Simulation summary

cubic In₂O₃, Tc_In, charge +2, spin 1, on the In site with 6 O at a mean 2.19 Å, about C2 symmetry, nucleus: In with 6 O at 2.10 to 2.37 Å, 3.41 Å from the atom with the most spin, mean of 2 alike by PBEsol on HSE06 geometries → indium-115 quadrupole coupling constant eQV_zz/h -80.8 MHz, Voronoi atomic spin population ρ 0.004 electrons
InGaZnO₄ (indium gallium zinc oxide) in P2/m, No. 10, Zn_Ga-W_In complex, Ga and Zn ordered in rows, charge 0, spin 1, on the In site with 6 O at a mean 2.19 Å, about Cs symmetry, nucleus: In with 6 O at 2.14 to 2.24 Å, 3.34 Å from the atom with the most spin, mean of 2 alike by PBEsol on HSE06 geometries (remark: sensitive to the k-mesh) → indium-115 quadrupole coupling constant eQV_zz/h 147 MHz, Voronoi atomic spin population ρ 0.027 electrons
wurtzite GaN in P6₃mc, No. 186, Mn_Ga-In_Ga complex, charge 0, spin 2, about Cs symmetry, nucleus: In with 4 N at 2.10 to 2.14 Å, part of the defect, 3.18 Å from the atom with the most spin by r²SCAN on HSE06 geometries → indium-115 quadrupole coupling constant eQV_zz/h -51.1 MHz, Voronoi atomic spin population ρ 0.005 electrons